At the DFT-r2SCAN level, YBi2O4Cl (space group P4/mmm, no. 123) shows a density of 7.52 g/cm³ and a cohesive energy of 4.90 eV/atom.

At the DFT-r2SCAN level, CaPdGa (space group Pnma, no. 62) shows a density of 5.96 g/cm³, an energy above competing phases of -3 meV/atom, a cohesive energy of 3.78 eV/atom and a states at Fermi level of 0.57 per eV per atom.

At the DFT-PBEsol level, Ca2ScN2 (space group P-3m1, no. 164) shows a density of 2.92 g/cm³ and a states at Fermi level of 0.15 per eV per atom.

According to r²SCAN+rVV10, Na3AgSn (space group P-6m2, no. 187) has a density of 3.41 g/cm³, a cohesive energy of 2.07 eV/atom and a states at Fermi level of 0.348 per eV per atom.

At the r²SCAN+rVV10 level, LaInI4 (space group Amm2, no. 38) shows a density of 5.13 g/cm³, an energy above competing phases of 75 meV/atom and a cohesive energy of 3.40 eV/atom.

According to r²SCAN+rVV10, Rb2NiS2 (space group Immm, no. 71) has a density of 4.01 g/cm³, an energy above competing phases of 3 meV/atom and a cohesive energy of 3.56 eV/atom.

At the DFT-r2SCAN level, Rb4Ba5W7O28 (space group P2, no. 3) shows a density of 5.55 g/cm³, an energy above competing phases of 37 meV/atom and a cohesive energy of 6.05 eV/atom.

According to DFT-PBE, Cu2ZrGa (space group Fm-3m, no. 225) has a density of 7.88 g/cm³, an energy above competing phases of 41 meV/atom, a cohesive energy of 4.27 eV/atom and a states at Fermi level of 0.31 per eV per atom.

According to DFT-PBEsol, Lu2NiPd (space group Pmma, no. 51) has a density of 11.66 g/cm³ and a states at Fermi level of 0.57 per eV per atom.

At the DFT-PBEsol level, CaZrB4 (space group P6/mmm) shows a density of 4.40 g/cm³ and a states at Fermi level of 0.30 per eV per atom.

At the DFT-r2SCAN level, hexagonal antiperovskite Ba3SbN shows a density of 5.46 g/cm³, an energy above competing phases of -135 meV/atom and a cohesive energy of 3.78 eV/atom.

At the r²SCAN+rVV10 level, Mo2S (space group P4/nmm) shows a density of 7.64 g/cm³, a cohesive energy of 5.28 eV/atom and a states at Fermi level of 0.586 per eV per atom.

At the r²SCAN+rVV10 level, half-Heusler LiAuSb shows a density of 8.67 g/cm³, an energy above competing phases of -74 meV/atom, a cohesive energy of 3.21 eV/atom and a states at Fermi level of 0.37 per eV per atom.

At the DFT-r2SCAN level, NaZr2S3 (space group P-3m1, no. 164) shows a density of 4.33 g/cm³, a cohesive energy of 5.30 eV/atom and a states at Fermi level of 0.234 per eV per atom.

According to DFT-r2SCAN, LiBaSn3 (space group I4mm, no. 107) has a density of 5.77 g/cm³, an energy above competing phases of 27 meV/atom, a cohesive energy of 3.20 eV/atom and a states at Fermi level of 0.23 per eV per atom.

At the DFT-r2SCAN level, NaCuHfSe2S (space group Cmcm, no. 63) shows a density of 6.04 g/cm³, an energy above competing phases of 13 meV/atom and a cohesive energy of 4.50 eV/atom.